Simulation summary

Calculations on RuNiGe2 [P2_1/m, no. 11] with DFT (r2SCAN) yield a mean distance d_avg of the 6 nearest atoms from the Ru site of 2.516 angstrom.